Computed values

## Th2PuN5 (space group C2/c)
HSE06 results
calculated band gap: 1.39 eV

## C4H2N5NaO (space group P21/c)
HSE06 results
calculated band gap: 5.05 eV

## rhombohedral zirconium molybdenum sulfide (ZrMo₆S₈) (space group #148)
HSE06 results
calculated band gap: 0.64 eV

## NaNi2H3S2O10 (space group C2/m)
r2SCAN+U results
calculated band gap: 3.80 eV